| crystal | symmetry | method | result |
|---|---|---|---|
| ThCu2Sb2 | P-3m1, trigonal | HSE06 with spin-orbit coupling | HSE06+SOC band gap 0.00 eV; signed inversion gap at the HSE06 level (positive if normal, negative if inverted) -0.16 eV; topological bandgap Eg,topo (HSE06) 0.00 eV |
| Ca2Sc2Pb2O | I4/mmm, tetragonal | HSE06 with spin-orbit coupling | HSE06+SOC band gap 0.00 eV |
| LaBi | Fm-3m, cubic | HSE06 with spin-orbit coupling | HSE06+SOC band gap 0.00 eV; signed inversion gap at the HSE06 level (positive if normal, negative if inverted) -0.26 eV; topological bandgap Eg,topo (HSE06) 0.00 eV |
| Bi2In2Te2Se3 | R-3m, rhombohedral | HSE06 with spin-orbit coupling | HSE06+SOC band gap 0.28 eV; signed inversion gap at the HSE06 level (positive if normal, negative if inverted) -0.56 eV |
| Tl4HgTe3 | I4/mcm, tetragonal | HSE06 with spin-orbit coupling | HSE06+SOC band gap 0.00 eV; signed inversion gap at the HSE06 level (positive if normal, negative if inverted) -0.76 eV; topological bandgap Eg,topo (HSE06) 0.00 eV |
| rock-salt SnTe | Fm-3m | HSE06 with spin-orbit coupling | HSE06+SOC band gap 0.10 eV; signed inversion gap at the HSE06 level (positive if normal, negative if inverted) -0.10 eV; topological bandgap Eg,topo (HSE06) 0.00 eV |